Simulation summary

DFT (PBEsol) run on SrMg2Sb2 (No. 139), on the lattice of SrMg2Bi2 finished: median of the optical transition energies = 2.721 eV
r2SCAN+D4 run on GaSb2O4Br (No. 123) finished: median of the optical transition energies = 6.055 eV
DD-RSH-CAM run on SrMgAlNbO6 (No. 216) finished: median of the optical transition energies = 10.81 eV
DFT (r2SCAN) run on Sr3Lu2O5Te (No. 123) finished: median of the optical transition energies = 6.800 eV